Calculated properties

## clean GaN(0001)-(2×2) surface with Ga adatoms, reaction PH3(g) → PH2* + H* (dissociative adsorption; PH2 goes to the Ga rest atom and H to the Ga adatom) at an adatom and the nearest rest atom (bare Ga and bare Ga), 1.05 nm² slab cell
rev-vdW-DF2//r2SCAN+rVV10 results
remark: r2SCAN+rVV10 missed its lab check on barriers
activation energy with respect to the adsorbed reactant: 0.67 eV
transition state energy with respect to the isolated reactants: -0.40 eV
reverse barrier: 1.05 eV

## TS1 structure on the aqueous-phase pathway for Si–Ge scission of SiH<sub>2</sub>(OH)-GeH<sub>3</sub> (a molecular model of SiGe) by the HF<sub>2</sub>⁻ anion, 3 further explicit waters, etchant at 1 mol/L, associative path; at this point: Si-F forms and 2 H transfers
B3LYP-D4/C-PCM results
silicon–germanium separation along the bond to the leaving group: 2.387 Å
imag. freq. (abs. value): 227 cm⁻¹
length of the forming Si–F bond: 2.416 Å
∠(forming bond, bond to LG): 77 °

## amorphous In-Ga-Zn-O (In:Ga:Zn = 2:3:1), In atom (bonded to 5 O; to 6 O without the defect; 2.38 Å from the defect) at an O vacancy (charge +2; the missing O was bonded to 2 In, 1 Ga and 1 Zn; nearest metals Ga at 1.7 Å, Zn at 2.1 Å, In at 2.4 Å, In at 2.5 Å and In at 3.5 Å)
LAK on r2SCAN geometries results
remark: such values missed their lab check, which had only other elements; a learned potential made the glass; includes a lasting rearrangement of the glass
¹¹⁵In quadrupolar coupling constant C_Q: -302 MHz

## methylated amorphous SiO2 (a model of SiOCH), with 2.8 Si-CH3 and 1.4 OH per nm², reaction O-H* + RuCpEt(CO)2 → O-RuEt(CO)2* + CpH (RuCpEt(CO)2 = dicarbonyl(cyclopentadienyl)(ethyl)ruthenium), 1.45 nm² cell
r2SCAN+rVV10 results
remark: this method missed its lab check on barriers; one patch of a glass that a learned potential made; the slab may have a lower form
energy barrier with respect to the adsorbed state: 1.29 eV
TS energy relative to separated reactants: 0.52 eV

## S_i at the fcc Cu asymmetric Σ75 (3 -4 0)/(2 -11 10) GB (52.2° misorientation), site 33 of 62, sorted from most to least stable with an ML potential, 1.04 solute atoms nm⁻²
RPBE results
remark: not checked against measurements; the solute changed the boundary's structure
ΔE<sub>seg</sub> (reference: solute at its most stable site in bulk Cu, negative = favourable): -0.45 eV

## N_O in a-InGaZnO<sub>4</sub>
DD-PBE0 results
remark: a learned potential made the glass; not checked against measurements, and a related check on crystals missed; a single hole may be bound too weakly
standard deviation over sites of the effective correlation energy U: 0.54 eV

## non-crystalline Al<sub>2</sub>O<sub>3</sub> bearing 7.2 fluorine atoms per nm², etch step *AlF + HF(g) → *AlF-F + H (on 1 O) (HF splitting its H-F bond), at a site with one Al that starts bonded to F at 1.78, O at 1.80, O at 1.88, O at 1.88 and O at 1.88 Å, 1.11 nm² cell
r2SCAN+rVV10 results
remark: one patch of a glass that a learned potential made; one site of one small amorphous model; the surface is metastable, as it has a lower form
Al-F distance at the transition state (a bond that the reaction forms): 1.90 Å
fluorine–hydrogen separation in the transition state for the bond that breaks: 1.06 Å
TS imaginary frequency (lower bound): 322 cm⁻¹

## hydroxylated bixbyite In2O3(111), with 3.4 bridging OH per nm², band of the Hf-O stretch of O bonded to Hf and three In (mixed with the skeletal bend at In bonded to six O; one mode per cell) at the reacting site after the step O-H* + HfCl4 → O-HfCl3* + HCl, 1.8 nm² cell
PBEsol results
remark: not checked against measurements; the product may have lower forms
IR intensity per cell with the field normal to the surface: 110 km/mol

## Ge-doped Pbcn Hf<sub>0.5</sub>Zr<sub>0.5</sub>O<sub>2</sub> (18.8 cat.% Ge), relaxed lattice parameters and positions (zero stress), one Hf<sub>13</sub>Zr<sub>13</sub>Ge<sub>6</sub>O<sub>64</sub> SQS, no configurational averaging
r2SCAN+rVV10 results
remark: not checked against measurements
smallest pseudocubic lattice constant: 4.940 Å
intermediate pseudocubic lattice parameter: 5.047 Å
pseudocubic long-axis length: 5.379 Å

## SOCl<sub>2</sub> adsorbate on a substrate-free MoS<sub>2</sub> monolayer, undissociated, 0.72 molecules/nm²
r2SCAN+rVV10 results
E<sub>def</sub>,surf: 0.00 eV
adsorbate deformation energy: 0.00 eV
adsorbate-surface interaction energy relative to the deformed fragments: -0.36 eV
non-local van der Waals contribution to the adsorption energy: -0.26 eV
ΔZPE of adsorption: 0.01 eV
maximum harmonic frequency of the adsorbate: 1263 cm⁻¹

## decomposition of adsorbed Zn(C<sub>2</sub>H<sub>5</sub>)<sub>2</sub> to adsorbed Zn(C<sub>2</sub>H<sub>5</sub>) and adsorbed C<sub>2</sub>H<sub>5</sub> on the Ru(0001) surface
r2SCAN+rVV10//rev-vdW-DF2 results
remark: the same calculation in rev-vdW-DF2 missed its lab check; it probably has a faster way to split; no saddle was found on the path; a reactant or product has no intact minimum
top of the proposed energy profile, with the gas-phase reactant as the zero of energy: -1.60 eV

## diamond cubic elemental silicon (space group Fd-3m), W<sub>i</sub>, overall spin moment 1 μB when the defect charge is +1, 0 μB when it is 0
DD-r2SCAN results
remark: such values missed their lab check
vertical PL energy, conduction band electron captured by the defect at q = +1: 0.73 eV
E<sub>opt</sub> (vertical), electron photoionization to the conduction band from charge 0: 0.90 eV
vertical luminescence energy for valence-band hole capture, initial defect charge 0: 0.25 eV
vertical optical transition energy for hole ionization at q = +1: 0.42 eV

## reaction Mo(C6H6)* → Mo(cyclo[CCHCHCHCHCH])* + H* on Mo(110)
r2SCAN+rVV10//rev-vdW-DF2 results
remark: this method puts whole depositions too far uphill
ΔE<sub>rxn</sub> (species adsorbed separately): -0.45 eV

## adsorbed CH<sub>3</sub>CNCH<sub>3</sub> on Al/Ir-terminated IrAl(110)
r2SCAN+rVV10//rev-vdW-DF2 results
remark: the same calculation in rev-vdW-DF2 missed its lab check
reaction energy to form it from the gases CH<sub>4</sub>, NH<sub>3</sub> and H<sub>2</sub>: 2.26 eV

## gas-phase dissociative ionization e⁻ + nPrCOOH → CH3CH2CH2CO2⁺ (as loosely held pieces) + H + 2 e⁻, parent molecule: butyric acid
PBE0-D3(BJ)//ωB97X-D3(BJ) results
thermochemical reaction threshold ΔE(0 K): 10.88 eV

## Ge in place of one N atom 4.8 Å below the N-terminated ε-TaN(10-11) surface
r2SCAN+rVV10 on rescaled rev-vdW-DF2 geometries results
remark: the same calculation in rev-vdW-DF2 missed its lab check on pure metals
substitution energy (Ge taken from solid Ge, N returned to gaseous NH3 minus 3/2 H2): 6.56 eV

## one Au atom on free-standing monolayer h-BN with a six-atom hole (one ring) whose 6 rim atoms each carry one H
r2SCAN+rVV10 results
remark: not checked against measurements
energy barrier for passing through the monolayer from the landing site: 0.72 eV

## 3C-SiC (space group F-43m), Ir on C's site, charge +1, no free-carrier scattering, 1e20 defects/cm³
r2SCAN + T-matrix and Boltzmann transport results
remark: this method missed its lab check on dopants that give free carriers; the defect's scattering is probably a little low
relative decrease in lattice thermal conductivity κ<sub>L</sub> at 300 K: 67 %
increase in thermal resistivity at 300 K: 4.1 m K/kW

## transition state in the aqueous cleavage of the Si-O bond of Si(CH3)3-OSiH3 (a cluster model of a low-k organosilicate) by HF with acetic acid, 3 further explicit waters, etchant at 1 mol/L, its parts already together, direct path with no adduct; at this point: Si-F forms, Si-O breaks and 2 H transfers
B3LYP-D4/C-PCM results
silicon–oxygen separation along the bond to the leaving group: 1.821 Å
imag. freq. (abs. value): 141 cm⁻¹
length of the forming Si–F bond: 2.175 Å
∠(forming bond, bond to LG): 175 °

## slab model of the orthorhombic Pca21 ZrO<sub>2</sub> (001) surface (free-standing, 3 cation layers), polar axis ∥ c, adsorbate-free, P+ and P− faces refer to the as-cut slab
HSE06 on r2SCAN+rVV10 geometries results
remark: not checked against measurements; the film left that phase as it relaxed, and what it became depends on the search
slab energy in excess of the bulk crystal divided by the total area of both surfaces: 1.260 J m⁻²
E − E(bulk monoclinic P21/c): 762.5 meV per cation
vacuum level difference between the polar faces (positive minus negative): -0.01 eV

## gaseous BMe2(O2CH), name: (formato)dimethylborane
ωB97M-V//ωB97X-D3(BJ) results
proportion of C 2p character in the vertically ionised molecular orbital: 66 %
proportion of B 2p character in the vertically ionised molecular orbital: 17 %
proportion of H 1s character in the vertically ionised molecular orbital: 11 %
root-mean-square radius of the orbital emptied on vertical ionisation: 1.7 Å

## monoclinic HfO2 (space group P21/c), interstitial Mo, net spin 0 μB at charge 0 and 1 μB at charge -1, in a metastable form at charge 0
r2SCAN results
remark: a lower electronic state was found; the host also self-traps holes; from an extrapolated curve; such barriers missed their lab check, and real ones can be far lower
activation barrier for capture of a hole at charge -1, Marcus model: 1.75 eV

## a-Al<sub>2</sub>O<sub>3</sub>/a-In<sub>3</sub>GaZn<sub>2</sub>O<sub>8</sub> interface with a nearby oxygen vacancy, 6.6 Å into the amorphous In3GaZn2O8 from interface 2, total charge +2, reaction: H in the O vacancy + H on a nearby anion → the vacancy + H2
r2SCAN results
remark: one path at one site in one model; only H's modes are counted; not checked against measurements
zero-point energy correction to the forward activation energy, with hydrogen: -0.123 eV
zero-point energy contribution to the forward reaction barrier for deuterium: -0.087 eV
zero-point energy correction to the reverse barrier for hydrogen: -0.041 eV
ZPE correction to the reverse activation energy (D): -0.029 eV
zero-point energy of the products minus that of the reactants, with hydrogen: -0.082 eV
difference in zero-point energy between products and reactants, with deuterium: -0.058 eV

## the reaction CCN* → CN* + C* on Si-terminated NbSi2(10-12)
rev-vdW-DF2 results
remark: the surface itself rearranges
breaking C–C bond length in the transition state: 1.97 Å
absolute value of the transition-state imaginary frequency, frozen slab: 329 cm⁻¹
net charge on the adsorbate at the saddle point (Bader partitioning): -2.66 e
ZPE correction to the forward barrier: -0.07 eV

## cleavage of surface-bound HI into adsorbed H and I atoms on the Ru/Si-terminated (110) facet of RuSi (isostructural with CsCl)
optB88-vdW//rev-vdW-DF2 results
remark: not checked against measurements
ΔE<sub>rxn</sub> (species adsorbed separately): -1.24 eV

## amorphous HfO<sub>2</sub> on an amorphous Al<sub>2</sub>O<sub>3</sub> substrate, O atom (bonded to 2 Al at 1.85 to 2.04 Å and 1 Hf at 2.19 Å; 2.3 Å from the defect's centre; 1.2 Å into the amorphous Al2O3 from the interface) at an O vacancy (charge +2; 0.5 Å into the amorphous Al2O3 from the interface) in a stack
HSE06 ΔSCF results
remark: atoms' shifts narrowly missed their lab check; one small model of the interface; includes a wider rearrangement of the stack
change in the same atom's O 1s binding energy on introducing the defect: 1.51 eV

## V_O in a-In-Ga-Zn-O (In:Ga:Zn = 5:1:6), 162-atom supercell, sample 7, E<sub>F</sub> at the CBM, referenced to ½O<sub>2</sub>
HSE06 (relaxed in HSE06) results
remark: a learned potential made the glass; not checked against measurements
E<sub>f</sub> at the most stable site (q = 0): 2.34 eV

## amorphous In-Ga-Zn-O (In:Ga:Zn = 1:3:6), O atom (bonded to 1 In, 1 Ga and 2 Zn; 3.00 Å from the defect) at an O vacancy (charge 0; the missing O was bonded to 1 In, 2 Ga and 1 Zn; nearest metals Ga at 1.6 Å, Ga at 1.7 Å, Zn at 1.8 Å, In at 2.8 Å and Ga at 3.2 Å)
HSE06 on r2SCAN geometries results
remark: such values missed their lab check; a learned potential made the glass
C_Q(¹⁷O): 1.47 MHz

## Cl loss from NbFCl⁺ to give NbF⁺ in the gas phase
ωB97M-V//ωB97X-D3(BJ) results
remark: not checked against measurements
ΔE of dissociation at 0 K: 4.32 eV

## an isolated pair of neutral Cr and La atoms, lowest electronic state found, spin-unrestricted
scalar-relativistic MP2 results
remark: unlike r2SCAN's
N<sub>α</sub> − N<sub>β</sub> at R = 0.4 Å: 3
N<sub>α</sub> − N<sub>β</sub> at R = 1.8 Å: 1

## conversion of Ti(cyclo[CCHCHCHCHCH])* to Ti* and cyclo[CCHCHCHCHCH]* on TiN(100) with both N and Ti in the terminating layer
rev-vdW-DF2 results
remark: this method missed its lab check; no saddle was found on the path; the top lies below the separated reactants or products
activation energy along the proposed path, from the adsorbed reactant: 1.73 eV

## the gas-phase dissociative ionization e⁻ + NMe2Pr → nPr⁺ (rearranged) + NMe2 + 2 e⁻, parent molecule: N,N-dimethylpropylamine
CCSD(T)//ωB97X-D3(BJ) results
thermochemical reaction threshold ΔE(0 K): 10.61 eV